DFT results

Within r2SCAN+rVV10, Ca5P3O12F(11-20) with a hexagonal CdS(10-10) overlayer is found to have an interfacial work of separation of 0.778 J/m², a d_min (film–substrate) of 2.23 Å and a potential step due to the interface dipole of 1.49 eV.
LaRh(010) with a Hf(0001) overlayer was studied in r2SCAN+rVV10, where its interfacial work of separation equals 2.68 J/m², its d_min (film–substrate) equals 2.57 Å and its contact potential difference (CPD) equals 1.90 eV.
Within r2SCAN+rVV10, ZrTe2(0001) with a Sn(101) overlayer is found to have an interfacial work of separation of 0.477 J/m², a d_min (film–substrate) of 3.17 Å and a contact potential difference (CPD) of -0.887 eV.
InP(111)A with a Cr2O3(0001) overlayer, fit 2 was studied in r2SCAN+rVV10, where its interfacial work of separation equals 1.47 J/m², its d_min (film–substrate) equals 2.29 Å and its potential step due to the interface dipole equals -1.18 eV.
Within r2SCAN+rVV10, TiN(100) with a SrSn(010) overlayer is found to have an interfacial work of separation of 0.749 J/m², a d_min (film–substrate) of 2.75 Å and a contact potential difference (CPD) of -0.763 eV.
Within r2SCAN+rVV10, PdGa(111) with a Sn(101) overlayer is found to have an interfacial work of separation of 2.20 J/m² and a d_min (film–substrate) of 2.62 Å.
Within r2SCAN+rVV10, rhombohedral InSe(0001) with a Cr2AlC(0001) overlayer, fit 2 (remark: this method failed a lab check: work of separation) is found to have an interfacial work of separation of 1.72 J/m².
Within r2SCAN+rVV10, Ru(10-11) with a rock-salt NbN(100) overlayer, fit 3 is found to have an interfacial work of separation of 3.67 J/m², a d_min (film–substrate) of 2.18 Å and a contact potential difference (CPD) of -2.07 eV.
Fm-3m Ag(111) on Pcca BiGaO3(100) was studied in r2SCAN+rVV10 (remark: this method failed a lab check: work of separation), where its interfacial work of separation equals 0.749 J/m².
CuGaS2(110) with a Mg2Ge(110) overlayer was studied in r2SCAN+rVV10, where its interfacial work of separation equals 0.899 J/m², its d_min (film–substrate) equals 2.40 Å and its potential step due to the interface dipole equals -0.815 eV.
Ag3AsS4(010) with a TlErS2(0001) overlayer was studied in r2SCAN+rVV10, where its interfacial work of separation equals 0.362 J/m², its d_min (film–substrate) equals 2.94 Å and its potential step due to the interface dipole equals -0.844 eV.
Within r2SCAN+rVV10, LaVO4(001) with a NdCuS2(001) overlayer is found to have an interfacial work of separation of 0.938 J/m², a d_min (film–substrate) of 2.43 Å and a potential step due to the interface dipole of 0.799 eV.
Y5Si3(0001) with an YZn(111) overlayer was studied in r2SCAN+rVV10, where its interfacial work of separation equals 2.63 J/m², its d_min (film–substrate) equals 2.86 Å and its contact potential difference (CPD) equals 1.41 eV.
Within r2SCAN+rVV10, MoSe2(0001) with a TaS2(0001) overlayer (remark: this method failed a lab check: work of separation) is found to have an interfacial work of separation of 0.401 J/m².
Al4CO4(010) with a MnAl(101) overlayer was studied in r2SCAN+rVV10 (remark: this method failed a lab check: work of separation), where its interfacial work of separation equals 1.13 J/m².
Within r2SCAN+rVV10, HgF2(110) with a ScAs(100) overlayer, fit 2 (remark: this method failed a lab check: work of separation) is found to have an interfacial work of separation of 2.29 J/m².
CuInSe2(110) with a CdTe(110) overlayer was studied in r2SCAN+rVV10, where its interfacial work of separation equals 0.333 J/m², its d_min (film–substrate) equals 2.72 Å and its potential step due to the interface dipole equals -0.371 eV.
Within r2SCAN+rVV10, tetragonal GeO2(110) with a SrCN2(01-12) overlayer, fit 2 is found to have an interfacial work of separation of 1.06 J/m², a d_min (film–substrate) of 1.89 Å and a potential step due to the interface dipole of -2.64 eV.
Within r2SCAN+rVV10, hexagonal MoTe2(0001) with a Hf2N2S(0001) overlayer is found to have an interfacial work of separation of 0.574 J/m², a d_min (film–substrate) of 3.24 Å and a potential step due to the interface dipole of 0.839 eV.
Within r2SCAN+rVV10, NbFeSb(100) with a ThSe(100) overlayer (remark: this method failed a lab check: work of separation) is found to have an interfacial work of separation of 2.42 J/m².
Within r2SCAN+rVV10, RbBr(100) with an Ag2BaGeS4(001) overlayer is found to have an interfacial work of separation of 0.290 J/m², a d_min (film–substrate) of 3.23 Å and a potential step due to the interface dipole of 1.14 eV.
Within r2SCAN+rVV10, Cmcm YGe(001) on Pnma TiSi(001) is found to have an interfacial work of separation of 1.75 J/m², a d_min (film–substrate) of 2.34 Å and a contact potential difference (CPD) of -0.655 eV.
Within r2SCAN+rVV10, InGaAs2(100) [zincblende (110)] with a SrF2(110) overlayer is found to have an interfacial work of separation of 0.687 J/m², a d_min (film–substrate) of 2.27 Å and a potential step due to the interface dipole of -1.93 eV.
Sr2TiO4(001) with a Pd(100) overlayer was studied in r2SCAN+rVV10 (remark: this method failed a lab check: work of separation), where its interfacial work of separation equals 1.33 J/m².
CaCrO4(100) with a Nb2AlC(10-10) overlayer was studied in r2SCAN+rVV10 (remark: this method failed a lab check: work of separation), where its interfacial work of separation equals 1.80 J/m².
Within r2SCAN+rVV10, P-6m2 MoP(10-11) on Im-3m W(110), fit 4 is found to have an interfacial work of separation of 4.93 J/m², a d_min (film–substrate) of 2.48 Å and a contact potential difference (CPD) of -0.788 eV.
Within r2SCAN+rVV10, AgAlSe2(101) with a PtS2(0001) overlayer is found to have an interfacial work of separation of 0.276 J/m², a d_min (film–substrate) of 2.58 Å and a potential step due to the interface dipole of -0.217 eV.
Within r2SCAN+rVV10, BaSnO3(110) with a GdAlO3(100) overlayer is found to have an interfacial work of separation of 2.02 J/m², a d_min (film–substrate) of 1.84 Å and a potential step due to the interface dipole of 0.578 eV.
Within r2SCAN+rVV10, P63mc ZnO(10-10) on R-3c IrF3(01-12) is found to have an interfacial work of separation of 1.45 J/m², a d_min (film–substrate) of 1.93 Å and a potential step due to the interface dipole of -2.24 eV.
RbHoS2(0001) with an YVO4(100) overlayer was studied in r2SCAN+rVV10, where its interfacial work of separation equals 0.314 J/m², its d_min (film–substrate) equals 2.91 Å and its potential step due to the interface dipole equals 2.86 eV.
Within r2SCAN+rVV10, P3221 SiO2(01-11) on R-3c Al2O3(01-12), fit 2 is found to have an interfacial work of separation of 1.46 J/m², a d_min (film–substrate) of 1.56 Å and a potential step due to the interface dipole of 0.715 eV.
Within r2SCAN+rVV10, 2L-FeCl2 is found to have a work of adhesion of 0.206 J/m², a k_s of 11.0 GPa/nm and an interlayer distance between facing atomic planes of 3.08 Å.